Computed values

the gas-phase ion-pair formation e⁻ + PhNMe2 → C8H10N⁺ (SMILES [CH2]N(C)c1ccccc1) + H⁻ + e⁻, parent molecule: N,N-dimethylaniline
functional: ωB97M-V//ωB97X-D3(BJ)
remark: not checked against measurements
thermodynamic threshold energy at 0 K: 8.63 eV